| formula | case | theory | remark | log10 of the reaction probability per collision from the gas (300 °C, if the layer doesn't block it) |
|---|---|---|---|---|
| CH₃OH(a) → CH₃O(a) + H(a) on the Mo(321) surface with a preadsorbed bromine density of 6.3 atoms/nm² | lateral cell area: 1.11 nm² | harmonic transition-state theory on optB88-vdW//rev-vdW-DF2 | the same calculation in rev-vdW-DF2 missed its lab check on clean surfaces' barriers; any barrier to entering the layer is left out | -0.1 |
| step CH₃CH₂I* → CH₂CH₂I* + H* on hfac-precovered Ir(111) (1.9 hfac/nm²) | 1.61 nm² cell, hfac: hexafluoroacetylacetonate | harmonic transition-state theory on r2SCAN+rVV10//rev-vdW-DF2 | the same calculation in rev-vdW-DF2 missed its lab check on clean surfaces' barriers; any barrier to entering the layer is left out | 0.0 |
| H₂(ads) → 2 H(ads) on Ru(0001) covered with 3.9 C₂H₅ nm⁻² | lateral cell area: 1.02 nm² | harmonic transition-state theory on optB88-vdW//rev-vdW-DF2 | the same calculation in rev-vdW-DF2 missed its lab check on clean surfaces' barriers; any barrier to entering the layer is left out | 0.0 |
| surface step Rh(acac)3* → Rh(acac)2* + acac* on a slab of Rh(111) carrying 1.3 preadsorbed acetylacetonate per nm² | 1.57 nm² cell, acac: acetylacetonate | harmonic transition-state theory on rev-vdW-DF2 | this method missed its lab check on clean surfaces' barriers; any barrier to entering the layer is left out; DFT didn't follow the whole path; may be too fast, as any rise to the separated fragments isn't counted; further bonds break past the saddle | -9.2 |